| Crystal | Space group | System | Theory | Ionization potential [eV] |
|---|---|---|---|---|
| rhombohedral Zr3Y4O12 (0001) surface | R-3 | thickness t = 8.8 Å | DFT-PBEsol | 6.78 |
| orthorhombic HgNO3I | Pnma | atomically thin sheet, 1-layer slab | HSE06+D3 | 7.81 |
| orthorhombic Bi2CdBa2 (100) surface | Cmc21 | thickness t = 10.0 Å | vdW-DF3-opt2 | 3.80 |
| rhombohedral ordered Cd0.5Hg0.5O (11-20) surface | R-3m | thickness t = 5.2 Å | DFT-HSE06 | 6.16 |
| monoclinic HgAg2SiSe3Te (010) surface | Cm | thickness t = 4.2 Å | vdW-DF2 | 5.41 |
| orthorhombic Sn3O4 (100) surface | Pbam | thickness t = 18.2 Å | DFT-r2SCAN | 5.34 |
| CdI2 | - | atomically thin sheet | DFT-HSE06 | 7.04 |
| trigonal LaLi3As2 (10-10) surface | P-3m1 | thickness t = 14.9 Å | r2SCAN+D3(BJ) | 4.06 |